First-principles data

We ran PBE+D3(BJ) on monoclinic SnCdS₂ (#8) (lattice fixed to that of SnZnS₂) and found that its computed band gap is 0.72 eV.
When vacancy-ordered double perovskite Cs₂SnCl₆ is calculated with PET-MAD-S 1.6 (machine-learned potential), the lowest optical-branch frequency at the BZ center (negative for an imaginary mode) is 56.94 cm⁻¹.
We ran PBEsol on monoclinic InGaAl₄N₆ (#8) ([100] axis strained by -2.25%, remaining dimensions unchanged) and found that its energy relative to the unstrained structure is 6.210 meV/atom and its σ_uniaxial (tensile > 0) is -7.640 GPa.
We ran rigid-ion Morse (force field) on cubic ordered BaZr₀.₅Ti₀.₅O₃ (#225) (uniaxial strain ∥ [110]: +1.5%) and found that its energy relative to the unstrained structure is 2.209 meV/atom and its σ_uniaxial (tensile > 0) is 3.413 GPa.
When InN (biaxially strained by +0.5% in the (0001) plane) is calculated with PBEsol, the energy relative to the unstrained structure is 0.493 meV/atom and the average in-plane stress (tensile positive) is 1.250 GPa.
When orthorhombic Cu₂NiSn (#38) is calculated with PBE, the electronic density of states near the Fermi level (within about 0.2 eV) is 0.433 states/eV per atom.
We ran MACE-MPA-0+D3(BJ) (machine-learned potential) on rhombohedral ordered In₀.₆Ga₀.₂Al₀.₂N (#160) and found that its ΔH_f is -0.36 eV atom⁻¹.
We ran PBEsol on Pb2SSe (R-3m) and found that its G_H is 31.48 GPa, its VRH Young's modulus is 79.72 GPa, its relative energy vs. the C2/m polymorph is -2.53 meV/atom, its Poisson's ratio ν_H in the Hill approximation is 0.266 and its longitudinal wave speed c_L in a polycrystal is 3.498 km s⁻¹.